ordered In₀.₅Ga₀.₅Se₀.₅S₀.₅ (space group #6) (1 + 1 superlattice) was studied in PBEsol, where its mean distance from S to its 3 nearest neighbours equals 2.477 Å and its mean distance from Se to its 3 nearest neighbours equals 2.582 Å. Within MACE-MPA-0 (machine-learned potential), EuCd₂Sb₂ (space group #164) is found to have a formation energy of -0.5 eV/atom.